Formula	Space group	Functional	Result
La4PdPt2	C2/m	r2SCAN meta-GGA	ħω_p (intraband, unscreened) 2.85 eV; lowest bare plasma energy over all polarisations 2.66 eV; lowest bulk plasmon energy 10.71 eV; −ε′/ε″ (633 nm) 0.21; solar energy absorption of an opaque layer 44 %; VLT (10 nm film) 35 %
LaPt2In	No. 166	r2SCAN meta-GGA	formation enthalpy -1.00 eV per atom